Computed values

Task: estimate the PBE result for HgCdPb6Se2Te6 [#44] (remark: doubtful: it includes the strain energy of another functional's geometry).
Answer: ΔE_mix vs. Amm2 Pb3HgSeTe3 and Amm2 Pb3CdSeTe3 -0.043 meV per atom